{"compound": "gaseous Pt(CO)2(NCMe)", "system": "name: (acetonitrile)dicarbonylplatinum", "method": "r2SCAN-D4//ωB97X-D3(BJ)", "remark": "not checked against measurements", "vertical ionization energy [eV]": 8.94, "first adiabatic ionization energy (cation relaxes to a rearranged structure) [eV]": 7.45, "vertical electron affinity EA_v [eV]": 0.38, "VDE (fragmented anion, loosely held together) [eV]": 1.65}
{"compound": "amorphous SiO2 with 4.1×10¹⁴ F atoms/cm²", "system": "etch step (*O)SiF3 + CF3(g) → *OCF3 + SiF3(g) (CF3• breaking the last Si-O back bond, from the O side; once the site has reacted with 1 HF), four-coordinate silicon site, initial bond distances 1.56, 1.56 and 1.57 Å to fluorine and 1.60 Å to oxygen, 1.45 nm² cell", "method": "ωB97M-V//r2SCAN+rVV10", "remark": "r2SCAN+rVV10 missed its lab check on barriers; one patch of a glass that a learned potential made; one site of one small amorphous model; semilocal DFT tends to lower or remove radicals' barriers; the surface is metastable, as it has a lower form", "reaction barrier with respect to the adsorbed reactant [eV]": 2.65, "energy of the TS referenced to the separated reactants [eV]": 2.47, "reverse activation energy from the adsorbed products [eV]": 0.81}
{"compound": "Si on C's site near the interface of nitrided SiO2 on the polar faces of 4H-SiC", "system": "0.4 Å into the 4H-SiC from interface 2, the C face, (000-1), of 4H-SiC against nitrided SiO2, at a site bonded to 1 O + 3 Si, Fermi level at the VBM of 4H-SiC, against Si and graphite", "method": "HISS", "remark": "one site in one model; a charge may be bound only by the small cell; not checked against measurements", "formation energy of the -1 charge state [eV]": 4.23, "formation energy of the -2 charge state [eV]": 8.71}
{"compound": "wurtzite-structure Zn0.67Mg0.33O with 8.33% cation-site occupancy by lanthanum and 4.17% charge-compensating metal-site vacancies", "system": "zero stress, one Zn26Mg16La4O48 SQS supercell, coherent switching path through the planar layered-hexagonal structure", "method": "DFT (LDA)", "remark": "the same calculation in r2SCAN+rVV10 missed its lab check; includes an atom's hop to another site; real films switch at far lower fields", "intrinsic Ec from the steepest slope of the path (forward) [MV/cm]": 13.7, "backward intrinsic coercive field (maximum-slope estimate from the switching path) [MV/cm]": 15.7}
{"compound": "ceria (CeO2)", "space_group": "Fm-3m", "system": "Sc at the Ce position (Sc_Ce), charge -1, atom: O with 1 Sc at 2.33 Å and 3 Ce at 2.33 Å, 2.3 Å from the defect", "method": "r2SCAN ΔSCF", "remark": "such values missed their lab check", "change in oxygen 1s binding energy from its perfect-crystal value [eV]": -0.28, "initial-state contribution to the O 1s core-level shift relative to the perfect crystal [eV]": -0.31, "ΔEB(O 1s) due to final-state effects (vs. the pristine host) [eV]": 0.03}
{"compound": "gaseous RuI2", "system": "name: ruthenium diiodide", "method": "binary-encounter-Bethe (BEB) theory on Hartree-Fock orbitals with an ωB97M-V threshold", "remark": "not checked against measurements; its ionization threshold is unsure", "total ionisation cross section σ_ion for 10 eV electrons [Å²]": 0.0418}
{"compound": "beta-N4Si3", "system": "P at the Si position neighboring Ti at the Si position (P_Si–Ti_Si), lowest formation energy configuration for each q", "method": "DD-r2SCAN", "remark": "the supercell may bias an open shell's anisotropy; not checked against measurements", "formation energy sensitivity to equibiaxial tensile strain in the (001) plane for the defect with charge 0, ∂E_form/∂ε [meV/%]": -73, "rate of change of the formation energy with uniaxial-stress tensile strain along [100], q = 0, lowest value over orientations [meV/%]": -61, "strain derivative of the defect formation energy for uniaxial stress along [100] (tensile strain positive), charge state 0, maximum over defect orientations [meV/%]": 13}
{"compound": "gaseous SbH2(iPr)", "system": "name: dihydrido(isopropyl)antimony", "method": "binary-encounter-Bethe (BEB) theory on G0W0 levels//ωB97X-D3(BJ)", "remark": "not checked against measurements", "total ionisation cross section σ_ion for 70 eV electrons [Å²]": 14.8, "total ionisation cross section σ_ion for 100 eV electrons [Å²]": 13.9, "total ionisation cross section σ_ion for 200 eV electrons [Å²]": 10.5, "total ionisation cross section σ_ion for 500 eV electrons [Å²]": 5.94, "total ionisation cross section σ_ion for 1000 eV electrons [Å²]": 3.55}
{"compound": "breakdown of CF3C(O)2CHC(CF3)O already adsorbed on rhodium (100) into CHC(CF3)O* and CF3C(O)O*", "method": "rev-vdW-DF2", "remark": "this method missed its lab check", "barrier height from the adsorbed reactant to the transition state [eV]": 0.61}
{"compound": "reactant complex of the gas-phase abstraction TaH3Cp2 + CH3 → TaH2Cp2 + CH4", "system": "doublet spin state", "method": "r2SCAN-D4//ωB97X-D3(BJ)", "remark": "not checked against measurements; strong spin-orbit coupling is left out", "298 K enthalpy referenced to the isolated reactants [kJ/mol]": -4.8}
{"compound": "the reaction CoCp2* → Co(cyclo[CCHCHCHCH])(Cp)* + H* on Co/Si-terminated CoSi(100) precovered with 14.1 Si per nm²", "system": "1.56 nm² cell", "method": "rev-vdW-DF2", "r(C···H) of the scissile bond in the transition structure [angstrom]": 1.54, "imaginary frequency of the transition state (magnitude, rigid slab) [1/cm]": 570, "q_ads(TS), net Bader charge [e]": -0.67, "E_ZPE(TS) − E_ZPE(IS) [eV]": -0.13}
{"compound": "α-AlF3(01-12), six-coordinated site", "system": "ligand transfer F* + SnCl4 → Cl* + SnFCl3, which hands Cl to a top Al atom (originally bonded to 6 F), simulation cell with a 1.92 nm² cross-section parallel to the surface", "method": "r2SCAN+rVV10", "remark": "not checked against measurements", "energy of adsorption before the reaction step (negative if bound) [eV]": -1.50, "net reaction energy including product desorption, relative to the separated reactants [eV]": 0.68, "reaction energy from the separated reactants to the adsorbed products, before desorption [eV]": -1.37, "desorption energy (E_des) of the gas-phase product [eV]": 2.05}
{"compound": "MgAl2O4 spinel", "space_group": "Fd-3m", "system": "Sb on Mg's site", "method": "r2SCAN with HSE06 band edges", "zero-phonon line for electron capture in charge state +2 [eV]": 4.40, "lattice reorganization energy λ (e⁻ capture, initial q = +2) [eV]": 1.26, "mean phonon energy ħω for electron capture at q = +2 [meV]": 90, "Huang–Rhys factor (lower bound) for electron capture in the +2 charge state": 13.9, "classical barrier for nonradiative electron capture in the +2 charge state [eV]": 1.96, "full width at half maximum of the emission band at 300 K for electron capture at charge +2 [eV]": 0.82}
{"compound": "hexagonal MoP", "space_group": "P-6m2", "system": "Ge diffusion by exchange with a vacancy, substitutional on the Mo site, paired with V_Mo", "method": "DFT-r2SCAN", "remark": "not checked against measurements; a structure wasn't relaxed in its final electronic state", "Eb(solute–vacancy), with Eb > 0 for attraction [eV]": 0.37}
{"compound": "polar orthorhombic ZrO2 (space group Pca2_1) with 12.5% of the cations replaced by Y and 6.25% by W", "system": "zero external stress, one special quasi-random Zr26Y4W2O64 cell, domain-wall-free switching with interchange of the spacer and polar layers", "method": "r2SCAN+rVV10", "remark": "this method missed its lab check; real films switch at far lower fields", "intrinsic Ec from the steepest slope of the path (forward) [MV/cm]": 7.9, "backward intrinsic coercive field (maximum-slope estimate from the switching path) [MV/cm]": 7.7}
{"compound": "In-Ga-Zn oxide (amorphous, 1:3:6 metal atomic ratio)", "system": "O atom (bonded to 1 In, 1 Ga and 2 Zn; 3.95 Å from the defect) at interstitial H (charge +1; as a hydroxyl; nearest metals Zn at 2.4 Å, Zn at 2.4 Å, Zn at 2.6 Å, Ga at 2.8 Å and Zn at 2.8 Å)", "method": "LAK on r2SCAN geometries", "remark": "such values missed their lab check; a learned potential made the glass; includes a lasting rearrangement of the glass", "oxygen-17 quadrupolar coupling C_Q [MHz]": -4.18}